Within optPBE-vdW, BiCa2S in R-3m is found to have a density of states within about 0.2 eV of the Fermi level of 0.341 states/eV per atom and a mean Fermi velocity of 5.818 10⁵ m/s.

A (110) film of TiRuRhZn (about 9 Å thick, with Ag for the outermost Rh) was studied in HISS+SOC, where its density of states within about 0.2 eV of the Fermi level equals 0.488 states/eV per atom.